First-principles data

PET-OMat-S (machine-learned potential) run on Ba2VS4 (space group P21/m), neutral S vacancy (site 1 of 3), 28-atom cell, from the pure elements finished: energy of formation = 3.03 eV
vdW-DF3-opt1 run on TiVCN (space group R3m, no. 160), neutral native C interstitial, 32-atom supercell, referenced to the pure elements (remark: doubtful: it includes the strain energy of another functional's geometry) finished: energy of formation = 3.49 eV
PET-MAD-S 1.6 (machine-learned potential) run on Sn3Cu2Au (space group R-3c, no. 167), neutral Cu vacancy, 24-atom supercell, referenced to the pure elements finished: energy of formation = 0.42 eV
PBEsol run on Ca4Y3ScTe8 (space group R-3m), neutral Ca-on-Te antisite (next to 3 Ca, 1 Sc and 2 Y), 32-atom cell, from the pure elements finished: energy of formation = 4.72 eV
HSE06 run on Bi2Pt2HfMg (space group Fdd2, no. 43), neutral Pt-on-Mg antisite, 24-atom supercell, referenced to the pure elements (remark: doubtful: it includes the strain energy of another functional's geometry) finished: energy of formation = 2.54 eV
rVV10 run on Ti3InS6 (space group P-3m1), neutral S vacancy (site 2 of 3), 30-atom cell, from the pure elements finished: energy of formation = 2.25 eV
PET-OMat-S (machine-learned potential) run on Ti3VC3N (space group R3m, no. 160), neutral C-on-N antisite, 32-atom supercell, referenced to the pure elements finished: energy of formation = 1.84 eV
PBEsol run on Ir4Y2GeSi3 (space group P-4m2, no. 115), neutral Ir vacancy (site 2 of 3), 30-atom supercell, referenced to the pure elements finished: energy of formation = 2.50 eV
PET-MAD-S 1.6 (machine-learned potential) run on Bi2NiZr3Hf3 (space group P31m, no. 157), neutral Hf vacancy, 27-atom supercell, referenced to the pure elements finished: energy of formation = 2.75 eV
MS0 run on Co5CrAs (space group P4/mmm, no. 123), neutral As-on-Co antisite (12-fold site), 28-atom supercell, referenced to the pure elements (remark: doubtful: it includes the strain energy of another functional's geometry) finished: energy of formation = 1.57 eV
r2SCAN run on V2Nb3C2N3 (space group P3m1, no. 156), neutral N vacancy (next to 6 Nb), 40-atom supercell, referenced to the pure elements finished: energy of formation = 3.47 eV
r2SCAN run on ferrous pyrophosphate (space group C2/m, no. 12), neutral O vacancy (site 3 of 3), 33-atom supercell, referenced to the pure elements (remark: doubtful: the cells may be in different spin or electronic states, so their differences needn't come from the stated change) finished: energy of formation = 3.70 eV
r2SCAN run on Na2CdSnO4 (space group P2/m), neutral Na-on-Sn antisite, 32-atom cell, from the pure elements finished: energy of formation = 5.37 eV
PET-MAD-S 1.6 (machine-learned potential) run on Ag2ScSb (space group P4/mmm, no. 123), neutral Sb-on-Sc antisite, 32-atom supercell, referenced to the pure elements finished: energy of formation = 3.74 eV
PET-OMat-S (machine-learned potential) run on InCoTiS3 (space group P21/m), neutral S interstitial, 36-atom cell, from the pure elements finished: energy of formation = 0.33 eV
PET-OMat-S (machine-learned potential) run on MoTaSe4, neutral Se vacancy (next to 1 Mo and 2 Ta) in a sheet, 36-atom supercell, referenced to the pure elements finished: energy of formation = 2.66 eV